Computed values

At the MS-PBEl level, a (101) film of YNi2Cu4 (about 8 Å thick (on the ordered crystal's own axes), with Ag for the outermost Cu) shows an electronic DOS in a window of about ±0.2 eV centered on the Fermi energy of 0.582 states/eV per atom.

According to EV93, the (11-20) surface of PdCo2NiGe2 [P3m1] (4.0 Å film) has an electronic DOS in a window of about ±0.2 eV centered on the Fermi energy of 0.771 states/eV per atom, a spin polarization near the Fermi level of -37.02 % and a maximum spin magnetic moment on a single atom of 1.689 Bohr magnetons.

At the PBEsol level, the (0001) rhombohedral Pd6La2B surface [#166] (film thickness 5.1 Å) shows an electronic DOS in a window of about ±0.2 eV centered on the Fermi energy of 0.370 states/eV per atom.

According to PBEsol, the (10-10) surface of Co2Ga2Ge [P-3m1] (10.2 Å film) has an electronic DOS in a window of about ±0.2 eV centered on the Fermi energy of 0.762 states/eV per atom.

At the HSE06 level, the (010) monoclinic Sr5Si4 surface [#12] (film thickness 4.8 Å) shows an electronic DOS in a window of about ±0.2 eV centered on the Fermi energy of 0.515 states/eV per atom.

According to r²SCAN, the (010) orthorhombic AgPd5Ca6 surface [#65] (film thickness 7.4 Å) (remark: doubtful) has an electronic DOS in a window of about ±0.2 eV centered on the Fermi energy of 0.311 states/eV per atom.

At the HSE06 level, the (100) orthorhombic CoZr2Sc surface [#62] (film thickness 15.4 Å) shows an electronic DOS in a window of about ±0.2 eV centered on the Fermi energy of 0.837 states/eV per atom.

At the r²SCAN level, the (010) orthorhombic Ti2Zr2HfN5 surface [#71] (film thickness 8.9 Å) shows an electronic DOS in a window of about ±0.2 eV centered on the Fermi energy of 0.487 states/eV per atom.

At the PBEsol level, the (110) Heusler InCu2Ce surface (film thickness 4.7 Å) (remark: doubtful) shows an electronic DOS in a window of about ±0.2 eV centered on the Fermi energy of 2.851 states/eV per atom.

According to r²SCAN, a slab model of the (10-10) surface of PdCrP (about 11 Å thick, with manganese in place of the outermost chromium) has an electronic DOS in a window of about ±0.2 eV centered on the Fermi energy of 0.296 states/eV per atom, a spin polarization near the Fermi level of 61.49 % and a maximum spin magnetic moment on a single atom of 4.067 Bohr magnetons.

According to BEEF-vdW, the (001) monoclinic Zr5S2 surface [#15] (film thickness 9.6 Å) has an electronic DOS in a window of about ±0.2 eV centered on the Fermi energy of 1.004 states/eV per atom.

At the r²SCAN level, the (11-20) rhombohedral NiBaGe2 surface [#166] (film thickness 6.1 Å) shows an electronic DOS in a window of about ±0.2 eV centered on the Fermi energy of 0.627 states/eV per atom.